DFT-r2SCAN gives CaCo4In6 (I-42m) an intraband plasma frequency of 0.32 eV, a root mean square (RMS) electron velocity on the Fermi surface of 1.00 ×10⁵ m/s, an interconnect figure of merit ρλ of 528 ×10⁻¹⁶ Ω m², a minimum plasma frequency of 0.30 eV, a largest intraband plasma frequency of 0.33 eV and a product of resistivity and electron mean free path along the most favourable axis of 507 ×10⁻¹⁶ Ω m².

DFT-r2SCAN gives LiRh2Si (Fm-3m) an intraband plasma frequency of 6.74 eV, a root mean square (RMS) electron velocity on the Fermi surface of 9.45 ×10⁵ m/s and an interconnect figure of merit ρλ of 10.4 ×10⁻¹⁶ Ω m².

DFT-r2SCAN gives Ni12Ga3Al (P4/mmm) an intraband plasma frequency of 3.93 eV, a root mean square (RMS) electron velocity on the Fermi surface of 3.63 ×10⁵ m/s, an interconnect figure of merit ρλ of 12.9 ×10⁻¹⁶ Ω m², a minimum plasma frequency of 3.64 eV, a largest intraband plasma frequency of 4.07 eV and a product of resistivity and electron mean free path along the most favourable axis of 12.1 ×10⁻¹⁶ Ω m².

r²SCAN+U predicts that Ag7CrF12 (R-3) has an intraband plasma frequency of 1.05 eV, a root mean square (RMS) electron velocity on the Fermi surface of 1.48 ×10⁵ m/s, an interconnect figure of merit ρλ of 67.0 ×10⁻¹⁶ Ω m², a minimum plasma frequency of 0.77 eV, a largest intraband plasma frequency of 1.17 eV and a product of resistivity and electron mean free path along the most favourable axis of 55.4 ×10⁻¹⁶ Ω m².

DFT-r2SCAN gives Sr3Cu2Ga7 (R-3m) an intraband plasma frequency of 5.03 eV, a root mean square (RMS) electron velocity on the Fermi surface of 7.12 ×10⁵ m/s, an interconnect figure of merit ρλ of 14.8 ×10⁻¹⁶ Ω m², a minimum plasma frequency of 4.35 eV, a largest intraband plasma frequency of 5.33 eV and a product of resistivity and electron mean free path along the most favourable axis of 13.4 ×10⁻¹⁶ Ω m².

DFT-r2SCAN predicts that CaY5In4 (P4/mmm) has an intraband plasma frequency of 1.98 eV, a root mean square (RMS) electron velocity on the Fermi surface of 3.03 ×10⁵ m/s, an interconnect figure of merit ρλ of 44.6 ×10⁻¹⁶ Ω m², a minimum plasma frequency of 1.39 eV, a largest intraband plasma frequency of 2.22 eV and a product of resistivity and electron mean free path along the most favourable axis of 38.4 ×10⁻¹⁶ Ω m².

DFT-r2SCAN gives La2AuZn3Al4 (P-4m2) an intraband plasma frequency of 4.59 eV, a root mean square (RMS) electron velocity on the Fermi surface of 7.05 ×10⁵ m/s, an interconnect figure of merit ρλ of 16.8 ×10⁻¹⁶ Ω m², a minimum plasma frequency of 4.10 eV, a largest intraband plasma frequency of 4.82 eV and a product of resistivity and electron mean free path along the most favourable axis of 15.4 ×10⁻¹⁶ Ω m².

DFT-r2SCAN gives LaGa (Pm-3m) an intraband plasma frequency of 3.72 eV, a root mean square (RMS) electron velocity on the Fermi surface of 5.84 ×10⁵ m/s and an interconnect figure of merit ρλ of 24.9 ×10⁻¹⁶ Ω m².